Computed values

Ta8Al7 (P42/mnm) | r²SCAN | volume-normalized absorption cross section of a small nanosphere in water (400–700 nm): 12 μm²/μm³ | volume-normalized absorption cross section of a small nanosphere in water (700–1350 nm): 3.9 μm²/μm³
Fe15Ir (Pm-3m) | r²SCAN | volume-normalized absorption cross section of a small nanosphere in water (400–700 nm): 15 μm²/μm³ | volume-normalized absorption cross section of a small nanosphere in water (700–1350 nm): 5.7 μm²/μm³
ScNiC (P42/mmc) | r²SCAN | volume-normalized absorption cross section of a small nanosphere in water (400–700 nm): 18 μm²/μm³ | volume-normalized absorption cross section of a small nanosphere in water (700–1350 nm): 5.9 μm²/μm³
Pd2Pt3Sn2 (C2/m) | r²SCAN | volume-normalized absorption cross section of a small nanosphere in water (400–700 nm): 19 μm²/μm³ | volume-normalized absorption cross section of a small nanosphere in water (700–1350 nm): 5.3 μm²/μm³
Zr5Ru3 (P4/mmm) | r²SCAN | volume-normalized absorption cross section of a small nanosphere in water (400–700 nm): 10 μm²/μm³ | volume-normalized absorption cross section of a small nanosphere in water (700–1350 nm): 4.3 μm²/μm³
Li3In2 (R-3m) | r²SCAN | volume-normalized absorption cross section of a small nanosphere in water (400–700 nm): 11 μm²/μm³ | volume-normalized absorption cross section of a small nanosphere in water (700–1350 nm): 8.7 μm²/μm³
SrLaIn6 (P4/mmm) | r²SCAN | volume-normalized absorption cross section of a small nanosphere in water (400–700 nm): 16 μm²/μm³ | volume-normalized absorption cross section of a small nanosphere in water (700–1350 nm): 2.6 μm²/μm³
HfTa5Nb6 (Immm) | r²SCAN | volume-normalized absorption cross section of a small nanosphere in water (400–700 nm): 17 μm²/μm³ | volume-normalized absorption cross section of a small nanosphere in water (700–1350 nm): 3.5 μm²/μm³
LiNdGe (P-62m) | r²SCAN | volume-normalized absorption cross section of a small nanosphere in water (400–700 nm): 14 μm²/μm³ | volume-normalized absorption cross section of a small nanosphere in water (700–1350 nm): 3.2 μm²/μm³
MgCuAu2 (Fm-3m) | r²SCAN | volume-normalized absorption cross section of a small nanosphere in water (400–700 nm): 21 μm²/μm³ | volume-normalized absorption cross section of a small nanosphere in water (700–1350 nm): 1.2 μm²/μm³
Mn3Co (P4/mmm) | r²SCAN | volume-normalized absorption cross section of a small nanosphere in water (400–700 nm): 10 μm²/μm³ | volume-normalized absorption cross section of a small nanosphere in water (700–1350 nm): 4.3 μm²/μm³
ScPdPtAg (Pmmm) | r²SCAN | volume-normalized absorption cross section of a small nanosphere in water (400–700 nm): 10 μm²/μm³ | volume-normalized absorption cross section of a small nanosphere in water (700–1350 nm): 2.5 μm²/μm³
Zr6IrP2 (P-62m) | r²SCAN | volume-normalized absorption cross section of a small nanosphere in water (400–700 nm): 15 μm²/μm³ | volume-normalized absorption cross section of a small nanosphere in water (700–1350 nm): 4.0 μm²/μm³
Ca2Pd4SnGe3 (P-4m2) | r²SCAN | volume-normalized absorption cross section of a small nanosphere in water (400–700 nm): 36 μm²/μm³ | volume-normalized absorption cross section of a small nanosphere in water (700–1350 nm): 3.9 μm²/μm³
La4O3N (Cmmm) | r²SCAN | volume-normalized absorption cross section of a small nanosphere in water (400–700 nm): 52 μm²/μm³ | volume-normalized absorption cross section of a small nanosphere in water (700–1350 nm): 3.8 μm²/μm³
ScPd6Ag (P4/mmm) | r²SCAN | volume-normalized absorption cross section of a small nanosphere in water (400–700 nm): 13 μm²/μm³ | volume-normalized absorption cross section of a small nanosphere in water (700–1350 nm): 6.2 μm²/μm³
Ca2Rh3Ir2B4 (Fmmm) | r²SCAN | volume-normalized absorption cross section of a small nanosphere in water (400–700 nm): 17 μm²/μm³ | volume-normalized absorption cross section of a small nanosphere in water (700–1350 nm): 4.6 μm²/μm³
SrNi3As2 (C2/m) | r²SCAN | volume-normalized absorption cross section of a small nanosphere in water (400–700 nm): 24 μm²/μm³ | volume-normalized absorption cross section of a small nanosphere in water (700–1350 nm): 8.6 μm²/μm³
La2Au3Ga5 (Ibam) | r²SCAN | volume-normalized absorption cross section of a small nanosphere in water (400–700 nm): 16 μm²/μm³ | volume-normalized absorption cross section of a small nanosphere in water (700–1350 nm): 6.3 μm²/μm³
ScMgPd4Sn2 (R-3m) | r²SCAN | volume-normalized absorption cross section of a small nanosphere in water (400–700 nm): 20 μm²/μm³ | volume-normalized absorption cross section of a small nanosphere in water (700–1350 nm): 9.4 μm²/μm³
ZrNb3 (Immm) | r²SCAN | volume-normalized absorption cross section of a small nanosphere in water (400–700 nm): 15 μm²/μm³ | volume-normalized absorption cross section of a small nanosphere in water (700–1350 nm): 3.1 μm²/μm³
Li4Hg4In3 (P2/m) | r²SCAN | volume-normalized absorption cross section of a small nanosphere in water (400–700 nm): 12 μm²/μm³ | volume-normalized absorption cross section of a small nanosphere in water (700–1350 nm): 2.1 μm²/μm³
Ti2InGa (P4/mmm) | r²SCAN | volume-normalized absorption cross section of a small nanosphere in water (400–700 nm): 15 μm²/μm³ | volume-normalized absorption cross section of a small nanosphere in water (700–1350 nm): 6.4 μm²/μm³
Ti5Ru6Sn (Immm) | r²SCAN | volume-normalized absorption cross section of a small nanosphere in water (400–700 nm): 6.6 μm²/μm³ | volume-normalized absorption cross section of a small nanosphere in water (700–1350 nm): 1.7 μm²/μm³
SrBi(CO3)2 (C2/c) | r²SCAN | volume-normalized absorption cross section of a small nanosphere in water (400–700 nm): 20 μm²/μm³ | volume-normalized absorption cross section of a small nanosphere in water (700–1350 nm): 3.8 μm²/μm³
ZrRuGa2 (P21/m) | r²SCAN | volume-normalized absorption cross section of a small nanosphere in water (400–700 nm): 13 μm²/μm³ | volume-normalized absorption cross section of a small nanosphere in water (700–1350 nm): 5.1 μm²/μm³
BaRhSb2 (Cmcm) | r²SCAN+rVV10 | volume-normalized absorption cross section of a small nanosphere in water (400–700 nm): 21 μm²/μm³ | volume-normalized absorption cross section of a small nanosphere in water (700–1350 nm): 9.3 μm²/μm³
Pd2AuAl3 (P4/mmm) | r²SCAN | volume-normalized absorption cross section of a small nanosphere in water (400–700 nm): 19 μm²/μm³ | volume-normalized absorption cross section of a small nanosphere in water (700–1350 nm): 6.4 μm²/μm³
MgNiGe (I4/mmm) | r²SCAN | volume-normalized absorption cross section of a small nanosphere in water (400–700 nm): 23 μm²/μm³ | volume-normalized absorption cross section of a small nanosphere in water (700–1350 nm): 6.6 μm²/μm³
SrAg3In (Imma) | r²SCAN | volume-normalized absorption cross section of a small nanosphere in water (400–700 nm): 33 μm²/μm³ | volume-normalized absorption cross section of a small nanosphere in water (700–1350 nm): 3.1 μm²/μm³
Sc4IrGa12 (Im-3m) | r²SCAN | volume-normalized absorption cross section of a small nanosphere in water (400–700 nm): 14 μm²/μm³ | volume-normalized absorption cross section of a small nanosphere in water (700–1350 nm): 3.8 μm²/μm³
HfGa2Ge (I4/mmm) | r²SCAN | volume-normalized absorption cross section of a small nanosphere in water (400–700 nm): 8.5 μm²/μm³ | volume-normalized absorption cross section of a small nanosphere in water (700–1350 nm): 4.0 μm²/μm³